We ran r²SCAN on Ga₄InZn₃Ba₂ (No. 115) and found that its mean atomic volume is 22.8 Å³ per atom. We ran r²SCAN on ZnCoTi (No. 63) and found that its elastic stiffness C11 is 226 GPa, its elastic stiffness C12 is 125 GPa, its elastic stiffness C13 is 80.1 GPa, its elastic stiffness C22 is 209 GPa, its elastic stiffness C23 is 115 GPa and its elastic stiffness C33 is 210 GPa. When Sb2S3 (C2/m) is calculated with r2SCAN+rVV10, the bulk modulus B0 is 15 GPa. As measured, Sb2S3 (Pnma) has a bulk modulus of 26.9 GPa. When V4C3S (P63/mmc) is calculated with r²SCAN, the maximum spin moment within an atomic sphere is 0.54 μB. When KO3 (I4/mcm) is calculated with r²SCAN, the ∂Eg/∂p is -12.3 meV/GPa, the calculated change in band gap per unit volumetric strain is 0.27 eV, the calculated rate of change of the minimum vertical gap with the natural logarithm of volume is 0.24 eV, the log-log slope of magnetic moment versus volume is 0.05 and the K is 22.3 GPa. We ran r²SCAN on Al₄La₃Si₂ (No. 12) and found that its wavelength of the dip in R(λ) is 470 nm and its minimum reflectance of the dip is 43 %. When ZnNb₅Sb₂ (No. 140) is calculated with r²SCAN, the mean Bader effective charge QB of Nb is 0.63 e, the mean Bader effective charge QB of Zn is -0.78 e and the mean Bader effective charge QB of Sb is -1.18 e. We ran r2SCAN+U+rVV10 on MnAg₂Cl₄ (No. 121) and found that its Curie-Weiss temperature θCW is -2.6 K. We ran r2SCAN+rVV10 on C₁₄H₁₂F₃NO₄ (No. 2) and found that its valence-band separation Ev1 − Ev2 is 0.13 eV. We ran r2SCAN+rVV10 on InBaGe₂S₆ (No. 15) and found that its elastic stiffness C44 is 16.5 GPa, its elastic stiffness C55 is 21.3 GPa, its elastic stiffness C66 is 13.5 GPa, its elastic stiffness C15 is -1.5 GPa, its elastic stiffness C25 is 0.0 GPa and its elastic stiffness C35 is -1.4 GPa. We ran r2SCAN + spin-orbit coupling on TiTl₂I₂Cl₄ (No. 139) and found that its VB spin splitting is 0.00 meV, its spin-splitting parameter α of the valence band is 0.00 eV Å, its conduction-band spin splitting is 0.00 meV and its spin-splitting strength α in the conduction band is 0.00 eV Å. We ran r²SCAN on Al₃Au₂NiZr₃ (No. 189) and found that its real part ε1 of the complex permittivity for 633 nm light is 2.6 and its ε2 at 633 nm is 24.